First-principles data

Formula & Space group & System & Method & Net moment [μB/atom] \\
\hline
GdCuSTe & R-3m & +1% uniaxial strain along [0001] & DFT (PBEsol) & 1.75 \\
PbMn2F6 & P-31m & - & mBJ & 1.11 \\